Calculated properties

Q: What does r²SCAN+U give for trigonal V3(P2O7)F2 (P-3m1)?
A: The density ρ is 3.23 g cm⁻³ and the energy above the convex hull of competing phases is 85 meV per atom.

Q: What does r²SCAN+U give for orthorhombic RbMnHfF7 (Cmcm)?
A: The volume is 15 Å3/atom.

Task: estimate the DFT (r2SCAN) result for monoclinic BiAsTeS2 (P21/c).
Answer: total magnetic moment per atom 0.0 μ_B/atom

Task: estimate the DFT (r2SCAN) result for tetragonal MgPd2Cd (I4/mmm).
Answer: G 46 GPa and Young's modulus 122 GPa